Calculated properties

With LDA, we obtain for a neutral scandium vacancy defect in scandium indium aluminum oxide (ScInAl2O6) (R3) (40-atom cell, chemical potentials of the pure elements) (remark: doubtful: it includes the strain energy of another functional's geometry) an E_f of 13.70 eV. Calculations on a neutral zirconium vacancy defect in intermetallic ZrNi4Zn (F-43m) (24-atom cell, chemical potentials of the pure elements) with PBEsol yield an E_f of 4.18 eV. With PET-OMat-S (machine-learned potential), we obtain for neutral platinum on the silicon site in ordered PtPdGe0.5Si0.5 (Pmmm) (24-atom cell, chemical potentials of the pure elements) an E_f of 2.86 eV. Calculations on neutral cobalt on the titanium site in intermetallic TiNbCo4 (F-43m) (24-atom cell, chemical potentials of the pure elements) with PBE yield an E_f of 0.96 eV. With PBEsol, we obtain for a neutral Al vacancy (next to 6 Al, 3 Co, 1 Ni and 4 Ru) in Ru3CoNi2Al6 (P-3m1) (36-atom cell, from the pure elements) an E_f of 3.83 eV. Calculations on a neutral zinc vacancy defect (site 1 of 5) in CdZn5S5Se (P3m1) (36-atom cell, chemical potentials of the pure elements) with vdW-DF-C09 (remark: doubtful: it includes the strain energy of another functional's geometry) yield an E_f of 4.03 eV. With PET-OMAD-S (machine-learned potential), we obtain for a neutral nitrogen vacancy defect (next to 6 Ti) in Ti2VCN2 (P3m1) (24-atom cell, chemical potentials of the pure elements) an E_f of 2.83 eV. Calculations on a neutral magnesium vacancy defect (site 1 of 3) in magnesium zinc oxide (Mg5ZnO6) (Cmmm) (24-atom cell, chemical potentials of the pure elements) with SevenNet-l3i5 (machine-learned potential) yield an E_f of 7.40 eV. Calculations on a neutral Ga-on-Mg antisite in Mg2GaAl3O8 (R-3m) (28-atom cell, from the pure elements) with r2SCAN+D3(BJ) (remark: doubtful: it includes the strain energy of another functional's geometry) yield an E_f of 4.72 eV. Calculations on a neutral molybdenum vacancy defect in intermetallic MoPt2 (Immm) (27-site supercell, μ_Pt at the Pt-rich limit) with PET-OMat-S (machine-learned potential) yield an E_f of 1.27 eV. With PBE, we obtain for a neutral germanium vacancy defect (site 9 of 9) in ordered Ge0.75Si0.25 (P3m1) (36-site supercell, μ_Si at the Si-rich limit) (remark: doubtful) an E_f of 2.28 eV. Calculations on a neutral oxygen vacancy defect in corundum-type gallium oxide (40-site supercell, μ_O at the O-rich limit) with MACE-MPA-0 (machine-learned potential) yield an E_f of 4.85 eV. Calculations on the neutral fluorine interstitial in Hf3GeO8 (P-43m) (24-atom cell, chemical potentials of the pure elements) with PBE yield an E_f of 0.93 eV. With PBE, we obtain for a neutral native bromine interstitial in cubic rubidium hexabromostannate (36-atom cell, chemical potentials of the pure elements) (remark: doubtful: the cell's symmetry or starting geometry may have kept it from a lower structure) an E_f of 1.80 eV. With PET-OMAD-S (machine-learned potential), we obtain for neutral aluminum on the gallium site in gallium aluminum arsenide (Ga2AlAs3) (Imm2) (30-atom cell, chemical potentials of the pure elements) an E_f of -0.24 eV. Calculations on the neutral oxygen interstitial in SnPtSSe3 (Pm) (24-atom cell, chemical potentials of the pure elements) with LDA (remark: doubtful: it includes the strain energy of another functional's geometry) yield an E_f of -0.84 eV. Calculations on a neutral native indium interstitial in ordered InP0.5As0.5 (R3m) (28-atom cell, chemical potentials of the pure elements) with PET-OMat-S (machine-learned potential) yield an E_f of 2.47 eV. With SevenNet-l3i5 (machine-learned potential), we obtain for the neutral copper interstitial in silicon (Si) (32-atom cell, chemical potentials of the pure elements) an E_f of 1.19 eV. With MACE-MPA-0 (machine-learned potential), we obtain for a neutral Te-on-Zn antisite in HgZnSeTe (R3m) (28-atom cell, from the pure elements) an E_f of 1.55 eV. With MACE-MPA-0 (machine-learned potential), we obtain for a neutral tellurium vacancy defect (site 2 of 3) in ordered W0.5Mo0.5S0.5Te1.5 (P3m1) (24-atom cell, chemical potentials of the pure elements) (remark: doubtful: it includes the strain energy of another functional's geometry) an E_f of 1.86 eV. Calculations on neutral zinc on the magnesium site in ordered Mg0.5Zn0.5O (P3m1) (36-atom cell, chemical potentials of the pure elements) with PBEsol yield an E_f of 2.44 eV. Calculations on neutral tin on the tellurium site in SnSb2S2Te2 (R-3m) (28-atom cell, chemical potentials of the pure elements) with PET-OMat-S (machine-learned potential) yield an E_f of -0.82 eV. Calculations on a neutral C interstitial in TaW3N4 (C2) (24-atom cell, from the pure elements) with LAK (remark: doubtful: it includes the strain energy of another functional's geometry) yield an E_f of 3.75 eV. With r²SCAN, we obtain for a neutral Kr interstitial in Ge5Si3 (P3m1) (32-atom cell, Si-rich) an E_f of 6.29 eV. Calculations on a neutral sulfur vacancy defect (next to 3 Mo) in titanium molybdenum sulfide (TiMoS4) (P-6m2) (24-atom cell, chemical potentials of the pure elements) with LDA (remark: doubtful: it includes the strain energy of another functional's geometry) yield an E_f of 3.97 eV. Calculations on a neutral vanadium vacancy defect (site 1 of 2) in yttrium indium vanadium oxide (YInV2O8) (I-4) (24-atom cell, chemical potentials of the pure elements) with r²SCAN yield an E_f of 15.53 eV. Calculations on a neutral fluorine vacancy defect in tetragonal magnesium fluoride (Mg-rich chemical potentials, 24 atoms per supercell, biaxial ε∥ = -2.4% in (001)) with PBEsol yield an E_f of 1.49 eV. With MACE-MPA-0 (machine-learned potential), we obtain for neutral titanium on the iridium site in titanium iridium silicide (TiIrSi2) (P21/m) (32-atom cell, chemical potentials of the pure elements) an E_f of 0.87 eV. Calculations on neutral silicon on the carbon site (site 1 of 3) in ordered Sn0.2Si0.8C (I-4m2) (50-atom cell, chemical potentials of the pure elements) with PBE+D3(BJ) (remark: doubtful: it includes the strain energy of another functional's geometry) yield an E_f of 2.82 eV. With MACE-MPA-0+D3(BJ) (machine-learned potential), we obtain for a neutral Se vacancy (site 1 of 4) in MoSSe (P3m1) (36-atom cell, from the pure elements) an E_f of 2.63 eV. With r²SCAN, we obtain for neutral tantalum on the tungsten site in TaWS2Se2 (P3m1) (24-atom cell, chemical potentials of the pure elements) (remark: doubtful: it includes the strain energy of another functional's geometry) an E_f of -0.95 eV. With PBEsol, we obtain for a neutral aluminum vacancy defect (site 6 of 10) in intermetallic RhPtCo3Al10 (Pm) (30-atom cell, chemical potentials of the pure elements) an E_f of 1.98 eV.